1. Hf5ZrCo4 (P4/mmm), Mn substituting for Co (14-fold site), 1 in 16: r²SCAN D(E) averaged from about 0.4 eV below to about 0.4 eV above E<sub>F</sub> 0.605 states/eV per atom, spin polarization P close to the Fermi level 29.67 %, largest atomic spin magnetic moment 1.316 μ_B
2. MnFe2PdNi2, (110) film, about 7 Å thick: HSE work function φ 4.32 eV
3. BiGaO3 (P21/c), (001) surface, 11.3 Å film: SevenNet-0 (machine-learned potential) γ<sub>surf</sub> 0.34 J m-2
4. PdAg<sub>2</sub> (Pnma, No. 62), (001) facet, 9.1 Å thick film: BEEF-vdW D(E) averaged from about 0.2 eV below to about 0.2 eV above E<sub>F</sub> 0.330 states/eV per atom
5. Ba3Hf2ZrP6 (C2/m): r²SCAN average bond length from Zr to its 6 closest atoms 2.708 Å, average bond length from Hf to its 6 closest atoms 2.687 Å
6. PtAgCu<sub>2</sub> (P4/mmm, No. 123), (110) facet, 5.9 Å thick film: HSE (remark: doubtful) D(E) averaged from about 0.2 eV below to about 0.2 eV above E<sub>F</sub> 0.272 states/eV per atom
7. BaAlSnH (P3m1, No. 156), (11-20) facet, 9.1 Å thick film: HSE electron affinity (EA) 3.16 eV
8. TiAl3 (I4/mmm), Re substituting for Ti (site 1 of 2), 25% Re: MS-B86bl D(E) averaged from about 0.4 eV below to about 0.4 eV above E<sub>F</sub> 0.446 states/eV per atom
9. Nb<sub>3</sub>Al<sub>2</sub>C (P4<sub>1</sub>32, No. 213), Ga<sub>Al</sub>, site fraction 1/8: r2SCAN+D3(BJ)-ATM+SOC substitutional energy 0.01 eV
10. ScAg2Zn (Cmcm), (001) surface, 6.9 Å film: r²SCAN D(E) averaged from about 0.2 eV below to about 0.2 eV above E<sub>F</sub> 1.030 states/eV per atom
11. Zr4SnC2Sb (P-6m2): r²SCAN volume 18.1 Å^3/atom
12. Ca<sub>4</sub>Al<sub>2</sub>N, (110) thin film, approximately 8 Å thick, indexed in the ordered unit cell, with Ba on the outermost Ca sites: HSE work function φ 2.23 eV
13. Cs2PbZn2S4 (C2/m), (010) surface, 8.1 Å film: PBEsol+D3(BJ) calculated energy gap 1.78 eV
14. LuCuO<sub>3</sub> (R-3c, No. 167): LDA+U D(E) averaged from about 0.4 eV below to about 0.4 eV above E<sub>F</sub> 0.262 states/eV per atom
15. Au<sub>2</sub>Cu<sub>3</sub>InSn<sub>6</sub> (P-3m1, No. 164), (10-10) facet, 3.7 Å thick film: WC (remark: doubtful) D(E) averaged from about 0.2 eV below to about 0.2 eV above E<sub>F</sub> 0.430 states/eV per atom
16. YW<sub>4</sub>O<sub>12</sub> (I4/mmm, No. 139), H<sub>i</sub><sup>0</sup>, 34-atom supercell, elemental reference states: r2SCAN+SOC (remark: doubtful: it includes the strain energy of another functional's geometry) E<sub>f</sub> 3.38 eV